{"compound": "moissanite-6H (silicon carbide)", "system": "starting from P63mc structure 2", "measured": "band gap = 2.86 eV (6H, 300 K)", "method": "r2SCAN", "calculated band gap [eV]": 2.39}
{"compound": "niobium tin sulfide (NbSnS4)", "space_group": "P3m1, trigonal", "method": "LDA", "density of states within about 0.2 eV of the Fermi level [states/eV per atom]": 0.380}